α-Al2O3 (R-3c), copper incorporated on the aluminum sublattice, charge -1, spin 1/2, about C1 symmetry, nucleus: Cu with 6 O at 1.92 to 2.16 Å, part of the defect and with the most spin / PBEsol on HSE06 geometries (remark: not checked against measurements) / e²Qq/h for ⁶³Cu: -113 MHz